Calculated properties

[HSE06] wurtzite aluminum nitride, B–Sc defect pair (B(Al)–Sc(Al)), charge -1, spin 1/2, about C1 symmetry, nucleus: Al with 4 N at 1.90 to 1.94 Å, 2.84 Å from the atom with the most spin (remark: the isotropic part lacks core polarization): isotropic hyperfine parameter a for ²⁷Al = 23.7 MHz, ²⁷Al anisotropic hyperfine constant b (A∥ = a + 2b) = 7.90 MHz